| Crystal | Symmetry | System | Method | Result |
|---|---|---|---|---|
| Ba2Au3 | R-3m, no. 166 | - | MACE-MPA-0 (machine-learned potential) | lowest optical phonon at the zone centre (negative if imaginary) 43.80 cm⁻¹ |
| MgVO3 | Cmcm, no. 63 | +1.6% biaxial strain parallel to (100) | PBEsol+U | net moment 0.20 μB per atom |